Computed values

DFT (r2SCAN) predicts that Rh₂VSn in I4/mmm has a lowest energy change on exchanging the positions of two dissimilar atoms of 1.24 eV.
r2SCAN+D4 predicts that the (0001) surface of AlGeSe in R-3m has a surface energy γ of 0.1 J m-2.
the study of doping limits (r2SCAN, against HSE06's band edges) predicts that Sr₇W₄O₁₉ in C2/m has a p-type doping limit above the VBM of 1.70 eV.
r2SCAN+rVV10 gives VTeSe in R3m a volume of 23 Å^3/atom.
DFT (r2SCAN) gives the (10-1) surface of Mg4Zn12Te15Se in Cm a surface energy γ of 0.3 J m-2.
the study of a defect (r2SCAN, against HSE06's band edges) predicts that N on the S site in CuCdGaS₃ in Cm has a ΔHf of the defect at EF = E_VBM + Eg/2 in its most favorable growth limit of 2.07 eV and an E_form (lowest-energy defect site, midgap EF, growth conditions favouring the defect) of 1.79 eV.
DFT (r2SCAN) predicts that the Mg₁₇CdAl₁₁(110) surface in Cm (remark: on the Mg2CdAl side of (110), next to Mg) has a r2SCAN activation energy for dissociation of adsorbed NH₃ of 1.36 eV, a dissociative adsorption barrier of gas-phase NH₃ (r2SCAN) of 0.45 eV, a dissociative chemisorption energy of NH₃ with fragments on neighbouring sites at the r²SCAN level of -1.40 eV and a NH₃ dissociation TS energy (r2SCAN) of 0.45 eV.
r2SCAN+rVV10 gives Cu₂HgSnTe₂S₂ in C2 a volumetric mass density of 6.33 g/cm^3, a decomposition energy (negative if stable) of 52 meV/atom and a cohesive energy per atom of 3.21 eV/atom.